Relaxed structures from a DFT study of Al on Si's site next to Cl on C's site in SiC (P63mc)

They can include metastable forms and reference structures, such as a clean host or a free molecule. Learned potentials proposed many of the starting structures, and made any amorphous part.

A periodic cell (AlC199ClSi199), relaxed in r2SCAN:
400
Lattice="15.3893 0 0 -7.6947 13.3275 0 0 0 20.1545" pbc="T T T"
Si -0.001 0 -0.001
Si 6.156 5.332 -0.001
Si 9.233 5.332 -0.001
Si -4.618 7.997 0
Si 4.617 7.997 0
Si 7.694 7.997 0
Si -6.157 10.662 0
Si -3.079 10.662 -0.002
Si 3.078 10.662 -0.002
Si 6.155 10.662 0
C -0.001 -0.001 1.888
C 6.155 0 1.885
C 9.233 0 1.885
C 1.54 2.664 1.886
C 4.62 2.666 1.881
C 7.694 2.667 1.886
C 10.769 2.666 1.881
C 13.848 2.664 1.886
C -3.079 5.331 1.887
C -0.001 5.333 1.886
C 3.078 5.331 1.887
C 6.156 5.332 1.888
C 9.233 5.332 1.888
C -4.618 7.997 1.889
C -1.542 7.999 1.881
C 1.541 7.999 1.881
C 4.617 7.997 1.889
C 7.694 7.996 1.889
C -6.157 10.662 1.889
C -3.079 10.662 1.886
C -0.001 10.663 1.885
C 3.078 10.662 1.886
C 6.155 10.661 1.889
C -4.617 13.324 1.883
C 4.616 13.324 1.883
Si -0.001 1.776 2.515
Si 3.085 1.773 2.505
Si 6.157 1.777 2.514
Si 9.232 1.777 2.514
Si 12.304 1.773 2.505
Si -1.54 4.443 2.515
Si 1.539 4.443 2.515
Si 4.617 4.442 2.515
Si 7.694 4.443 2.518
Si 10.771 4.442 2.515
Si -3.078 7.109 2.517
Si -0.001 7.117 2.506
Si 3.077 7.109 2.517
Si 6.155 7.108 2.52
Si 9.233 7.108 2.52
Si -4.617 9.773 2.519
Si -1.54 9.775 2.515
Si 1.539 9.775 2.515
Si 4.616 9.773 2.519
Si 7.694 9.773 2.52
Si -6.156 12.438 2.517
Si -3.077 12.437 2.515
Si -0.001 12.44 2.514
Si 3.076 12.437 2.515
Si 6.155 12.438 2.517
C -0.001 1.776 4.413
C 3.096 1.766 4.391
C 6.159 1.775 4.409
C 9.229 1.775 4.409
C 12.292 1.766 4.391
C -1.539 4.442 4.411
C 1.538 4.442 4.411
C 4.619 4.44 4.41
C 7.694 4.442 4.413
C 10.77 4.44 4.41
C -3.078 7.109 4.413
C -0.001 7.13 4.39
C 3.077 7.109 4.413
C 6.155 7.108 4.415
C 9.234 7.108 4.415
C -4.617 9.773 4.415
C -1.54 9.778 4.408
C 1.539 9.778 4.408
C 4.616 9.773 4.415
C 7.694 9.773 4.415
C -6.155 12.438 4.415
C -3.075 12.436 4.41
C -0.001 12.441 4.407
C 3.074 12.436 4.41
C 6.154 12.438 4.415
Si -0.001 -0.001 5.035
Si 6.158 -0.001 5.032
Si 9.231 -0.001 5.032
Si 1.568 2.649 5.012
Si 13.82 2.649 5.012
Si 4.625 2.663 5.03
Si 7.694 2.665 5.033
Si 10.763 2.663 5.03
Si 3.079 5.33 5.033
Si 6.155 5.331 5.037
Si 9.233 5.331 5.037
Si 12.309 5.33 5.033
Si -0.001 5.367 5.016
Si -4.616 7.996 5.04
Si -1.54 8.005 5.035
Si 1.539 8.005 5.035
Si 4.615 7.996 5.04
Si 7.694 7.996 5.038
Si -6.155 10.66 5.038
Si -3.076 10.661 5.036
Si -0.001 10.666 5.03
Si 3.075 10.661 5.036
Si 6.154 10.66 5.038
Si -4.61 13.321 5.031
Si 4.609 13.321 5.031
C -0.001 -0.001 6.933
C 1.629 2.611 6.885
C 13.759 2.611 6.885
C 4.637 2.662 6.924
C 7.694 2.664 6.924
C 10.751 2.662 6.924
C 3.08 5.327 6.922
C 6.156 5.331 6.927
C 9.232 5.331 6.927
C 12.309 5.327 6.922
C -0.001 5.436 6.884
C -4.616 7.997 6.929
C -1.546 8.014 6.922
C 1.545 8.014 6.922
C 4.615 7.997 6.929
C 7.694 7.996 6.928
C -6.156 10.659 6.928
C -3.076 10.661 6.925
C -0.001 10.671 6.914
C 3.075 10.661 6.925
C 6.155 10.659 6.928
C -4.604 13.309 6.924
C -1.536 13.326 6.923
C 1.535 13.326 6.923
C 4.603 13.309 6.924
Al -0.001 3.556 7.227
Si 1.559 0.879 7.532
Si 13.829 0.879 7.532
Si 3.093 3.542 7.531
Si 12.295 3.542 7.531
Si -1.54 6.236 7.542
Si 1.539 6.236 7.542
Si 4.624 0.884 7.55
Si 7.694 0.888 7.554
Si 10.764 0.884 7.55
Si 6.163 3.554 7.552
Si 9.225 3.554 7.552
Si 4.615 6.219 7.557
Si 7.694 6.22 7.557
Si 10.773 6.219 7.557
Si -3.076 8.89 7.567
Si -0.001 8.899 7.551
Si 3.075 8.89 7.567
Si 6.154 8.882 7.559
Si 9.234 8.882 7.559
Si -4.61 11.54 7.554
Si -1.538 11.55 7.555
Si 1.537 11.55 7.555
Si 4.609 11.54 7.554
Si 7.694 11.546 7.556
C 1.553 0.852 9.448
C 13.835 0.852 9.448
C 3.106 3.551 9.449
C 12.282 3.551 9.449
C -1.594 6.236 9.427
C 1.593 6.236 9.427
C -0.001 8.927 9.435
C 4.623 0.884 9.453
C 7.694 0.89 9.453
C 10.765 0.884 9.453
Cl -0.001 3.564 9.51
C 6.166 3.557 9.451
C 9.222 3.557 9.451
C 4.62 6.217 9.454
C 7.694 6.219 9.453
C 10.769 6.217 9.454
C -3.077 8.895 9.46
C 3.075 8.895 9.46
C 6.155 8.881 9.454
C 9.233 8.881 9.454
C -4.613 11.536 9.452
C 4.612 11.536 9.452
C 7.694 11.545 9.454
C -1.541 11.556 9.453
C 1.54 11.556 9.453
Si 4.656 2.657 10.083
Si 7.694 2.664 10.079
Si 10.732 2.657 10.083
Si -3.083 5.342 10.082
Si 3.082 5.342 10.082
Si 6.157 5.336 10.079
Si 9.231 5.336 10.079
Si -4.609 8 10.078
Si -1.507 8.011 10.108
Si 1.506 8.011 10.108
Si 4.608 8 10.078
Si 7.694 7.995 10.077
Si -3.073 10.656 10.079
Si -0.001 10.675 10.075
Si 3.072 10.656 10.079
Si 6.152 10.653 10.078
Si 9.236 10.653 10.078
Si -4.586 13.289 10.082
Si -1.533 13.322 10.079
Si 1.532 13.322 10.079
Si 4.585 13.289 10.082
Si 7.694 13.306 10.086
Si 1.835 2.487 10.197
Si 13.553 2.487 10.197
Si -0.001 6.014 10.33
C 6.157 0.002 11.969
C 9.231 0.002 11.969
C 1.558 2.65 11.993
C 13.83 2.65 11.993
C 4.626 2.665 11.972
C 7.694 2.666 11.968
C 10.762 2.665 11.972
C -3.077 5.332 11.968
C -0.001 5.304 12.032
C 3.076 5.332 11.968
C 6.156 5.33 11.967
C 9.232 5.33 11.967
C -1.574 8.028 11.997
C 1.573 8.028 11.997
C 4.622 7.996 11.967
C 7.694 7.996 11.966
C 10.767 7.996 11.967
C -6.156 10.66 11.967
C -3.08 10.67 11.969
C -0.001 10.665 11.97
C 3.079 10.67 11.969
C 6.154 10.66 11.967
C -4.61 13.321 11.971
C 4.609 13.321 11.971
C 7.694 13.323 11.968
Si -0.001 1.764 12.606
Si 3.111 1.757 12.626
Si 6.163 1.775 12.604
Si 9.225 1.775 12.604
Si 12.277 1.757 12.626
Si -1.542 4.447 12.61
Si 1.541 4.447 12.61
Si 4.619 4.446 12.6
Si 7.694 4.444 12.599
Si 10.769 4.446 12.6
Si -3.083 7.122 12.607
Si -0.001 7.145 12.553
Si 3.082 7.122 12.607
Si 6.156 7.109 12.596
Si 9.232 7.109 12.596
Si -4.612 9.771 12.597
Si -1.548 9.784 12.611
Si 1.547 9.784 12.611
Si 4.611 9.771 12.597
Si 7.694 9.771 12.597
Si -6.152 12.43 12.601
Si -3.072 12.434 12.603
Si -0.001 12.437 12.6
Si 3.071 12.434 12.603
Si 6.151 12.43 12.601
C -0.001 1.778 14.492
C 3.083 1.774 14.506
C 6.157 1.777 14.497
C 9.232 1.777 14.497
C 12.306 1.774 14.506
C -1.544 4.441 14.498
C 1.543 4.441 14.498
C 4.617 4.442 14.495
C 7.694 4.443 14.494
C 10.771 4.442 14.495
C -3.08 7.107 14.5
C -0.001 7.122 14.488
C 3.079 7.107 14.5
C 6.156 7.109 14.492
C 9.233 7.109 14.492
C -4.616 9.774 14.494
C -1.539 9.782 14.503
C 1.537 9.783 14.503
C 4.615 9.774 14.494
C 7.694 9.774 14.493
C -6.156 12.439 14.494
C -3.077 12.44 14.497
C -0.001 12.442 14.496
C 3.076 12.44 14.497
C 6.154 12.439 14.494
Si 6.157 0 15.12
Si 9.232 0 15.12
Si -1.541 2.669 15.121
Si 1.54 2.669 15.121
Si 4.622 2.668 15.123
Si 7.694 2.667 15.119
Si 10.766 2.668 15.123
Si -0.001 5.345 15.107
Si 3.08 5.333 15.121
Si 6.156 5.333 15.116
Si 9.232 5.333 15.116
Si 12.308 5.333 15.121
Si -4.617 7.996 15.118
Si -1.534 7.999 15.114
Si 1.533 7.999 15.114
Si 4.616 7.996 15.118
Si 7.694 7.996 15.116
Si -6.155 10.659 15.117
Si -3.077 10.662 15.12
Si -0.001 10.666 15.123
Si 3.076 10.662 15.12
Si 6.154 10.659 15.117
Si -4.615 13.322 15.124
Si 4.614 13.322 15.124
Si 7.694 13.325 15.118
C -0.001 0 17.005
C 3.077 -0.001 17.009
C 6.155 0.001 17.007
C 9.233 0.001 17.007
C 12.311 -0.001 17.009
C -1.539 2.665 17.006
C 1.538 2.665 17.006
C 4.617 2.666 17.008
C 7.694 2.667 17.006
C 10.771 2.666 17.008
C -3.079 5.331 17.009
C -0.001 5.333 17.001
C 3.078 5.331 17.009
C 6.155 5.332 17.005
C 9.233 5.332 17.005
C -4.619 7.997 17.006
C -1.541 7.999 17.007
C 1.54 7.999 17.007
C 4.618 7.997 17.006
C 7.694 7.997 17.005
C -6.157 10.662 17.005
C -3.08 10.663 17.008
C -0.001 10.665 17.011
C 3.079 10.663 17.008
C 6.156 10.662 17.005
Si 1.538 0.888 17.637
Si 4.617 0.888 17.637
Si 7.694 0.889 17.636
Si 10.771 0.888 17.637
Si 13.85 0.888 17.637
Si -0.001 3.558 17.634
Si 3.078 3.556 17.637
Si 6.156 3.556 17.636
Si 9.232 3.556 17.636
Si 12.311 3.556 17.637
Si -1.539 6.222 17.634
Si 1.538 6.222 17.634
Si 4.617 6.221 17.637
Si 7.694 6.221 17.636
Si 10.772 6.221 17.637
Si -3.079 8.885 17.636
Si -0.001 8.885 17.635
Si 3.078 8.885 17.636
Si 6.155 8.885 17.636
Si 9.233 8.885 17.636
Si -4.618 11.549 17.637
Si 4.617 11.549 17.637
Si 7.694 11.55 17.636
Si -1.54 11.551 17.638
Si 1.539 11.551 17.638
C 1.538 0.888 19.53
C 4.616 0.889 19.53
C 7.694 0.889 19.53
C 10.772 0.889 19.53
C 13.85 0.888 19.53
C -0.001 3.555 19.529
C 3.077 3.554 19.53
C 6.156 3.556 19.529
C 9.232 3.556 19.529
C 12.311 3.554 19.53
C -1.54 6.22 19.529
C 1.539 6.22 19.529
C 4.617 6.22 19.531
C 7.694 6.22 19.531
C 10.771 6.22 19.531
C -3.08 8.886 19.53
C -0.001 8.886 19.53
C 3.079 8.886 19.53
C 6.156 8.885 19.532
C 9.232 8.885 19.532
C -4.618 11.549 19.53
C 4.617 11.549 19.53
C -1.54 11.551 19.531
C 1.539 11.551 19.531
C 7.694 11.55 19.531
Si -1.541 7.998 20.15
Si 1.54 7.998 20.15
Si 6.155 0 20.152
Si 9.233 0 20.152
Si -1.539 2.666 20.152
Si 1.538 2.666 20.152
Si 4.618 2.667 20.15
Si 7.694 2.667 20.152
Si 10.771 2.667 20.15
Si -3.078 5.332 20.152
Si -0.001 5.332 20.152
Si 3.077 5.332 20.152
Si -0.001 10.662 20.152
Si -4.617 13.326 20.151
Si 4.616 13.326 20.151
